DFT results

1. InN (0001) face covered with adsorbed hydrogen, reaction Ga(CH3)3(g) + H* → Ga(CH3)2* + CH4(g) (exchange with a surface group; the molecule's C atom bonds to the surface group's H atom, and the rest of the molecule stays on the surface) at a surface In atom, H adatoms at 0.75 per surface atom, 1.30 nm² cell: r²SCAN+rVV10 Bader charge of the reacting In atom at the transition state 1.15 e, Bader charge of the reacting H atom at the transition state -0.15 e, Bader charge of the reacting Ga atom at the transition state 1.17 e, Bader charge of the reacting C atom at the transition state -0.33 e